Calculated properties

Task: estimate the GGA-PBEsol result for S diffusion along the coincidence interface of Cu(111) with bcc Ta(110) (domain matching at 14:10 surface unit cells, 10.2° twist, Ta carrying strains of 3.1% and -2.7%) (remark: the same calculation in r2SCAN missed its lab check; an idealized interface).
Answer: E_seg relative to the most stable bulk Cu site (negative = bound) -1.48 eV

Q: What does r²SCAN give for diffusion of Mg within the plane of the Σ3 (111)/[11̄0] symmetric tilt GB of FCC Cu (remark: this method missed its lab check)?
A: The E_seg relative to the most stable bulk Cu site (negative = bound) is 0.00 eV.